First-principles data

Task: estimate the PBEsol (partly with r²SCAN force constants) + T-matrix and Boltzmann transport result for Ag(Si) in 4H-SiC (4H polytype, hexagonal (h) Si site, neutral, 3 unpaired electrons, averaged over directions) (remark: the same calculation in r2SCAN missed its lab check; leaves out scattering by the defect's spin or reorientation; from a small supercell, whose images affect the defect strongly).
Answer: defect concentration for a 10% reduction in lattice thermal conductivity at 300 K 1.2e+18 cm⁻³ and defect concentration for a 50% reduction in lattice thermal conductivity at 300 K 4e+19 cm⁻³